When one impact of a neutral 50 eV Ne atom on HfO$_2$($\bar{1}$11) (monoclinic, fluorinated, 18.3 F/nm²) (incident along the surface normal, on a trajectory passing 1.14 Å from the F atom 1.0 Å above the top and 1.30 Å from the Hf atom 0.5 Å below the top, substrate at 0 K) is calculated with r²SCAN+rVV10 on r²SCAN geometries (remark: not checked against measurements; one trajectory, not a mean), the lasting energy change (of the relaxed slab holding the Ne and whatever left it, at rest, over the untouched slab and the free projectile) is 1.59 eV.
We ran r2SCAN on one impact of a neutral 50 eV Ar atom on pristine ruthenium (0001) surface (at normal incidence, lateral offsets 0.77 Å from Ru at the top and 1.30 Å from Ru 2.0 Å down from the top, surface at 0 K) (remark: not checked against measurements; one trajectory, not a mean) and found that its lasting energy change (of the relaxed slab and whatever left it, at rest, over the untouched slab and the free projectile) is 3.77 eV.
We ran r²SCAN+rVV10 on r²SCAN geometries on one impact of a neutral 25 eV Xe atom on (100) face of Si$_{0.5}$Ge$_{0.5}$ with a dimer reconstruction of 2×1 periodicity and one chemisorbed chlorine per dimer atom (straight down the normal, aimed 0.53 Å off the Cl atom sitting 2.0 Å above the top and 1.22 Å off the Ge atom at the top, slab at 0 K) (remark: not checked against measurements; a longer run might end differently; the slab is thin for this impact; one trajectory, not a mean) and found that its lasting energy change (of the relaxed slab and whatever left it, at rest, over the untouched slab and the free projectile) is 4.73 eV.
We ran r²SCAN+rVV10 on r²SCAN geometries on one impact of a neutral 50 eV Xe atom on bare Si(100), with buckled dimers (p(2×2)) (incident along the normal, on a line that passes 1.79 Å from Si at the top and 0.84 Å from Si 1.4 Å below the top, slab at 0 K) (remark: not checked against measurements; a longer run might end differently; not converged with the k-mesh; one trajectory, not a mean) and found that its lasting energy change (of the relaxed slab holding the Xe and whatever left it, at rest, over the untouched slab and the free projectile) is 9.78 eV.
We ran r²SCAN+rVV10 on r²SCAN geometries on one impact of a neutral 15 eV Ar atom on initially clean Cu(111) carrying 9.1 Cl per square nanometre (incident along the surface normal, on a trajectory passing 0.84 Å from the Cl atom 1.6 Å above the top and 0.17 Å from the Cu atom 0.4 Å below the top, substrate at 0 K) (remark: not checked against measurements; the adsorbed layer starts crowded, so much of this may come from its strain's release; a longer run might end differently; one trajectory, not a mean) and found that its lasting energy change (of the relaxed slab and whatever left it, at rest, over the untouched slab and the free projectile) is -2.10 eV.
When one impact of a neutral 25 eV Kr atom on amorphous SiO$_2$ covered with Si-CH$_3$ at 4.1 per 100 Å² (perpendicular incidence, aimed 0.1 Å off the highest Si atom, path 1.28 Å from H (1.7 Å above the top) and 1.40 Å from C (0.8 Å above the top), substrate at 0 K) is calculated with PBEsol on r²SCAN geometries (remark: not checked against measurements; one trajectory, not a mean; a learned potential made the glass; too near zero to tell its sign), the lasting energy change (of the relaxed slab and whatever left it, at rest, over the untouched slab and the free projectile) is 0.27 eV.
We ran RPBE on r²SCAN geometries on one impact of a neutral 15 eV He atom on pristine tungsten (100) surface (impacting along the normal, in-plane distances 1.46 Å and 1.59 Å from two uppermost W atoms, at 0 K) (remark: not checked against measurements; one trajectory, not a mean; too near zero to tell its sign) and found that its lasting energy change (of the relaxed slab and whatever left it, at rest, over the untouched slab and the free projectile) is -0.09 eV.